Calculations on Al3GaPBi2Sb (Cm) with DFT (PBE) (remark: doubtful: it includes the strain energy of another functional's geometry) yield an energy of mixing ΔE_mix (reference states: Ga4PBi2Sb and Al4PBi2Sb, both in space group I-42m) of 1.985 meV atom⁻¹.
Calculations on orthorhombic NbW2MoSi8 (No. 65) with r2SCAN meta-GGA (remark: doubtful: it includes the strain energy of another functional's geometry) yield a heat of formation of -0.37 eV/atom.
Calculations on monoclinic PbSi5GeC5 (No. 8) with PET-MAD-S 1.6 (machine-learned potential) yield a shear sound speed (polycrystalline) of 4.558 km/s and a Debye temperature derived from elastic moduli of 637.7 K.
With DFT (PBEsol), we obtain for the point defect Pb_Al (site 2 of 5) in monoclinic CuAl7 (No. 10) (1/28 substitution) a substitutional energy of 1.43 eV.